B2 GaRu by r2SCAN meta-GGA => mass density 10.52 g cm⁻³, formation energy with respect to competing phases 5 meV/atom, crystal binding energy relative to isolated atoms 4.89 eV atom⁻¹, Fermi-level density of states 0.88 per eV per atom
scandium gallium oxide ScGaO3 [P63cm, #185] by r2SCAN meta-GGA => mass density 4.97 g cm⁻³, formation energy with respect to competing phases -1 meV/atom, crystal binding energy relative to isolated atoms 6.05 eV atom⁻¹
orthorhombic InS [Pnnm] by vdW-DF3-opt2 => mass density 5.18 g cm⁻³, formation energy with respect to competing phases -20 meV/atom [expt.: density 5.2 g/cm³ (orthorhombic, 298 K)]
intermetallic FePd2Au [P4/mmm, #123] by OFR2 => mass density 13.19 g cm⁻³, Fermi-level density of states 0.61 per eV per atom
Ba7Sr8GeO32 [P1, #1] by r2SCAN meta-GGA => mass density 4.97 g cm⁻³, formation energy with respect to competing phases 142 meV/atom, crystal binding energy relative to isolated atoms 4.53 eV atom⁻¹
intermetallic AcAgBi2 [P4/nmm, #129] by r2SCAN+rVV10 => mass density 10.42 g cm⁻³, formation energy with respect to competing phases -35 meV/atom, crystal binding energy relative to isolated atoms 3.70 eV atom⁻¹, Fermi-level density of states 0.29 per eV per atom
Cu2HgSnTe2S2 [C2] by r2SCAN+rVV10 => mass density 6.33 g cm⁻³, formation energy with respect to competing phases 53 meV/atom, crystal binding energy relative to isolated atoms 3.21 eV atom⁻¹
ZnSr2TeO6 [C2/m, #12] by r2SCAN+rVV10 => mass density 6.20 g cm⁻³, formation energy with respect to competing phases -7 meV/atom, crystal binding energy relative to isolated atoms 4.82 eV atom⁻¹
SmCsSiS4 [P212121, #19] by r2SCAN meta-GGA => mass density 3.75 g cm⁻³, formation energy with respect to competing phases -54 meV/atom [expt.: SmCsSiS4 (orthorhombic): density 3.814 g/cm³ (single crystal, X-ray density)]
V2Mo2O11 [C2/c] by r2SCAN+U => mass density 3.09 g cm⁻³, formation energy with respect to competing phases 74 meV/atom
GaAgTeSe [I212121, #24] by r2SCAN meta-GGA => mass density 5.76 g cm⁻³, formation energy with respect to competing phases 14 meV/atom, crystal binding energy relative to isolated atoms 3.05 eV atom⁻¹
barium lanthanum oxide Ba2La2O5 [Pnma, #62] by r2SCAN+rVV10 => mass density 5.72 g cm⁻³, formation energy with respect to competing phases 89 meV/atom, crystal binding energy relative to isolated atoms 6.27 eV atom⁻¹
chalcopyrite CuInS2 [I-42d] by r2SCAN+rVV10 => mass density 4.81 g cm⁻³, formation energy with respect to competing phases -33 meV/atom, crystal binding energy relative to isolated atoms 3.87 eV atom⁻¹ [expt.: density 4.71 g/cm³ (chalcopyrite)]
intermetallic MnIr8 [I4/mmm, #139] by r2SCAN meta-GGA => mass density 20.87 g cm⁻³, formation energy with respect to competing phases 26 meV/atom, crystal binding energy relative to isolated atoms 6.79 eV atom⁻¹, Fermi-level density of states 0.71 per eV per atom
NiZn2SeO6 [R3, #146] by r2SCAN+U => mass density 6.05 g cm⁻³, formation energy with respect to competing phases 59 meV/atom
gadolinium nickel aluminum boride GdNi3AlB [P6/mmm, #191] by r2SCAN meta-GGA => mass density 7.89 g cm⁻³, formation energy with respect to competing phases -19 meV/atom, crystal binding energy relative to isolated atoms 5.19 eV atom⁻¹, Fermi-level density of states 0.63 per eV per atom